r²SCAN+rVV10 predicts that CrO2 (space group I4/m) has a ΔEf of -2.13 eV/atom. In the lab, CrO2 (P42/mnm) shows a formation enthalpy of -598 kJ/mol, or -2.07 eV/atom (298 K). r²SCAN, static, by perturbation theory predicts that Dy2MgTiO6 (space group Pm) has a static powder d_eff of 3.58 pm/V and a largest static nonlinear optical coefficient d for parallel polarisations of 5.69 pm/V. r²SCAN+rVV10 gives MgTeS3(10-10) surface (space group P6_3) an ionization potential of 6.02 eV. Boltzmann equation in r²SCAN+U predicts that NaNi2O4 (space group P2_1/m) (temperature: 300) (remark: without scattering by spins) has an average lattice thermal conductivity at room temperature from the Boltzmann transport equation with r2SCAN+U of 13.61 W/m-K, a lattice thermal conductivity κl along the lowest-conductivity direction, calculated with r²SCAN+U at room temperature of 3.33 W/m-K and a maximum-to-minimum directional phonon thermal conductivity ratio at room temperature from r²SCAN+U of 6.9. DFT-r2SCAN gives alpha-WC(10-11) surface a surface energy of 4.05 J m-2. When WC (P-6m2) is measured, the mean surface energy is 2.8 J/m². G0W0@r²SCAN gives MgWC2 (space group R-3m) an excited-electron lifetime at 2 eV from one-shot GW of 9.5 fs, an electron IMFP at 2 eV (G0W0) of 3.5 nm, an electron IMFP at 5 eV (G0W0) of 1.9 nm, an inelastic lifetime τ of 2 eV holes in the G0W0 approximation of 5.0 fs and a G0W0 hole inelastic mean free path at 2 eV of 3.0 nm. r²SCAN+rVV10 gives Cu2SiSe3 (space group Imm2) a bulk modulus of 76 GPa. DFT-r2SCAN gives Bi8SiF6(101) surface (space group P1) a surface energy of 0.16 J m-2.